N vacancy near the SiO2/GaN interface, polar faces of GaN, 5.9 Å inside GaN from its N-polar (000-1) interface with SiO2 (interface 2), bonded to 4 Ga by HISS (remark: one site in one model; a metastable level in HSE06; not converged with the cell's size; an unsure charge correction; the same calculation in HSE06 missed its lab check) -> (+3/+2) charge transition level above the VBM of GaN 1.20 eV
three-Ga-backed N dangling-bond trap near the Al2O3-on-GaN(0001) interface, 1.2 Å inside GaN from interface 2, Al2O3/GaN on the (000-1) N face by HISS (remark: one site in one model; the same calculation in HSE06 failed its lab check on Si and SiC) -> (0/-1) charge transition level above the VBM of GaN 1.72 eV
interstitial H near the Si3N4/GaN interfaces on both polar faces, 0.0 Å into the amorphous Si3N4 from interface 2, the N face, (000-1), of GaN against Si3N4, bonded to 1 N at charge +1, bonded to 1 N at charge -1 by TASK (remark: one site in one model; a metastable level in HSE06; the defect moves or rebonds away from this site; the H stays a proton, with its electrons on the stack's own atoms; the same calculation in HSE06 missed its lab check) -> (+1/0) charge transition level above the VBM of GaN 2.98 eV